First-principles data

bare, unpassivated (001) surface of the C54 polymorph of TiSi2, C atom (bonded to 3 H and N; one of 8 alike) of intact adsorbed Ta(NMe2)5, coverage 0.64 per nm²
functional: r2SCAN ΔSCF on r2SCAN+rVV10 geometries
remark: not checked against measurements; the thin slab distorts; the surface is metastable, as it has a lower form; at best metastable, as a reacted form is lower; the hole is probably overscreened in this small cell
C 1s BE shift (adsorbate-free surface WF added, ref. C bonded to 3 H and N in PDMAT gas): -1.07 eV
final-state (screening) part of the C 1s shift (relative to C bonded to 3 H and N in gaseous Ta(NMe2)5, after adding the adsorbate-free surface's work function): -1.91 eV

oxygen vacancy (V_O) in the vicinity of the GeO2/Ge(110) interface, 5.2 Å into the amorphous GeO2 from interface 1, at a site bonded to 2 Ge
functional: TASK
remark: one site in one model; one charge is only metastable; the same calculation in HSE06 missed its lab check
thermodynamic transition level ε(+2/+1) relative to the Ge valence band maximum: -0.79 eV
thermodynamic transition level ε(+2/0) relative to the Ge valence band maximum: -1.41 eV
thermodynamic transition level ε(+1/0) relative to the Ge valence band maximum: -2.04 eV

hydrogen-terminated germanium (111) with one Ge-H bond per top-layer atom, etch step (*Ge)2GeF2 → the surface without it + GeF2(g) (GeF2 leaving; once the site has reacted with 1 HF), 1.25 nm² cell
functional: HSE06-D3(BJ)//r2SCAN+rVV10
remark: r2SCAN+rVV10 missed its lab check on desorption
reaction energy to separated products: 2.29 eV

low quartz (SiO2), Ge-Li pair (Ge_Si–Li_i), charge 0, spin 1/2, about C1 symmetry, nucleus: O with 1 Si at 1.60 Å and 1 Ge at 1.78 Å, 1.78 Å from the atom with the most spin
functional: DD-PBE0 on HSE06 geometries
remark: this charge is never the stable one
isotropic hyperfine interaction with the oxygen-17 nucleus: -69.3 MHz
¹⁷O anisotropic hfi parameter (A∥ − a)/2: -11.2 MHz
oxygen-17 quadrupole coupling constant (QCC): -5.83 MHz
Voronoi atomic spin population ρ: 0.066 electrons

BN (F-43m), recoil event initiated on the nitrogen sublattice, bonded to 4 B, 184-atom cell at 0 K, kicked about 3° off [-1-1-1], 3° from pointing at a bonded neighbour, on a line that passes 0.1 Å from the B atom 1.6 Å ahead
functional: r2SCAN molecular dynamics
greatest distance of the primary recoil atom from its original site for an initial kinetic energy of 32.6 eV: 0.82 Å
greatest distance of the primary recoil atom from its original site for an initial kinetic energy of 35.7 eV: 0.84 Å
greatest distance of the primary recoil atom from its original site for an initial kinetic energy of 42.8 eV: 0.89 Å
greatest distance of the primary recoil atom from its original site for an initial kinetic energy of 51.4 eV: 0.94 Å
greatest distance of the primary recoil atom from its original site for an initial kinetic energy of 61.6 eV: 0.98 Å
greatest distance of the primary recoil atom from its original site for an initial kinetic energy of 74 eV: 1.03 Å

gas-phase DEA reaction TeCl(NiPr2) + e⁻ → Te(NiPr2) + Cl⁻
functional: CCSD(T)//ωB97X-D3(BJ)
remark: not checked against measurements
thermodynamic threshold energy at 0 K: -0.80 eV

amorphous GeSe2, reaction Se-Se + CH3OH → Se-OCH3 + H-Se of one molecule with one Se-Se bond, at one 2.31 Å bond picked for a low product, with the attacked Se bonded to 1 Se and 1 Ge, and the leaving Se to 1 Se and 1 Ge at an angle of 108° to the bond, with the molecule beside it, before it reacts
functional: r2SCAN+rVV10
remark: a learned potential made the glass
distance between the attacked and leaving Se atoms: 2.32 Å
Se–O distance (attacked atom to the molecule's O): 3.00 Å
O–H distance (O from the molecule, H the transferred atom): 0.97 Å
leaving Se–transferred H separation: 3.09 Å

second reaction intermediate in the oxidation of the Al–As bond of an AlCl2(H2O)-AsH2 cluster (model of AlAs) by H2O2 in water, 3 further explicit waters, etchant at 1 mol/L, multistep oxidation; at this point: with the bond whole and a new group other than water on the metal
functional: ωB97M-V/SMD//B3LYP-D4
Al-As WBO (bond to leaving group): 0.42
IAO atomic charge at the Al centre: 1.08 e
intrinsic atomic orbital (IAO) charge of the departing arsenic: 0.28 e